Formula & Space group & Theory & Remark & Result & experimental value \\
\hline
rock-salt PbSe & Fm-3m & DFT-LDA & - & maximum zone-centre vibrational frequency of the computational cell 95.91 cm^-1 & - \\
Si$_3$Sn & Pmm2 & GGA-PBEsol & - & maximum zone-centre vibrational frequency of the computational cell 485.0 cm^-1 & - \\
InO$_2$Sc & C2/m & MACE-MPA-0 (machine-learned potential) & - & maximum zone-centre vibrational frequency of the computational cell 487.7 cm^-1 & - \\
strontium dichloride & Pnma & PET-OMAD-S+D3(BJ) (machine-learned potential) & - & maximum zone-centre vibrational frequency of the computational cell 222.2 cm^-1 & - \\
AlB$_2$N$_4$Sc & Pm & PET-MAD-S 1.6 (machine-learned potential) & - & maximum zone-centre vibrational frequency of the computational cell 1098 cm^-1 & - \\
Ag$_2$CsKS$_4$Zr & P2 & r²SCAN & - & maximum zone-centre vibrational frequency of the computational cell 371.2 cm^-1; energy of mixing ΔE$_{mix}$ (reference states: K$_2$Ag$_2$ZrS$_4$ and Cs$_2$Ag$_2$ZrS$_4$, both in space group C222) 3.206 meV atom⁻¹ & - \\
La$_2$LuO$_6$Sc & P2$_1$/c & GGA-PBEsol & - & maximum zone-centre vibrational frequency of the computational cell 639.6 cm^-1; energy of mixing ΔE$_{mix}$ (reference states: LaLuO$_3$ and LaScO$_3$, both in space group Pnma) 6.044 meV atom⁻¹ & - \\
Ca$_3$CdO$_4$ & Cmmm & GGA-PBEsol & - & maximum zone-centre vibrational frequency of the computational cell 469.2 cm^-1 & - \\
InO$_3$P & Cmc2$_1$ & r²SCAN & - & maximum zone-centre vibrational frequency of the computational cell 1064 cm^-1 & - \\
CaO$_2$Sr & P4/mmm & r²SCAN & - & maximum zone-centre vibrational frequency of the computational cell 386.4 cm^-1; energy of mixing ΔE$_{mix}$ (reference states: SrO and CaO, both in space group Fm$\bar{3}$m) 54.25 meV atom⁻¹ & - \\
SrCd2InSn & Fmm2 & PET-OMAD-S (machine-learned potential) & - & maximum zone-centre vibrational frequency of the computational cell 181.2 cm^-1 & - \\
CsF$_3$Li$_2$ & I4/mmm & r²SCAN & - & maximum zone-centre vibrational frequency of the computational cell 435.6 cm^-1 & - \\
Ca$_2$Ga$_4$S$_5$Se$_3$ & Pm & r²SCAN & - & maximum zone-centre vibrational frequency of the computational cell 392.0 cm^-1; energy of mixing ΔE$_{mix}$ (reference states: CaGa$_2$S$_4$ and CaGa$_2$Se$_4$, both in space group Cccm) 6.234 meV atom⁻¹ & - \\
iron digermanide & Fmmm & GGA-PBEsol & - & maximum zone-centre vibrational frequency of the computational cell 318.8 cm^-1; largest atomic spin magnetic moment 1.308 μ_B; density of electronic states g(E) within roughly 0.4 eV on either side of the Fermi level 0.489 states/eV per atom & FeGe2 (I4/mcm): ordered moment 1 μB (for Fe, 4.2 K, approximate) \\
AuIS & P$\bar{1}$ & rVV10 & doubtful: it relaxed to a cell whose proportions differ from the given one's by over 8% & maximum zone-centre vibrational frequency of the computational cell 358.8 cm^-1 & - \\
PY$_5$ & C2/m & PET-MAD-S 1.6 (machine-learned potential) & - & maximum zone-centre vibrational frequency of the computational cell 344.2 cm^-1 & - \\
SnZrI6 & R-3 & r²SCAN & - & maximum zone-centre vibrational frequency of the computational cell 159.1 cm^-1 & - \\
Ti4ZnPt & Cmmm & SevenNet-l3i5 (machine-learned potential) & - & maximum zone-centre vibrational frequency of the computational cell 251.2 cm^-1; energy of mixing ΔE$_{mix}$ (reference states: Ti$_2$Pt and Ti$_2$Zn, both in space group I4/mmm) 20.04 meV atom⁻¹ & - \\
AgAu$_2$In & P4/mmm & SevenNet-0 (machine-learned potential) & - & maximum zone-centre vibrational frequency of the computational cell 127.3 cm^-1 & - \\
CsI$_5$STaTl & Imm2 & r²SCAN & - & maximum zone-centre vibrational frequency of the computational cell 483.1 cm^-1 & - \\
GaI$_2$InTe$_2$ & P1 & DFT-LDA & - & maximum zone-centre vibrational frequency of the computational cell 235.7 cm^-1; energy of mixing ΔE$_{mix}$ (reference states: InTeI and GaTeI, both in space group C2/m) 8.985 meV atom⁻¹ & - \\
CsRbV2N4 & F-43m & HSE & - & maximum zone-centre vibrational frequency of the computational cell 1094 cm^-1 & - \\
BiSb & R3m & DFT-LDA & - & maximum zone-centre vibrational frequency of the computational cell 132.0 cm^-1 & - \\
Cs2PbClI3Br2 & Fmm2 & DFT-LDA & - & maximum zone-centre vibrational frequency of the computational cell 226.4 cm^-1 & - \\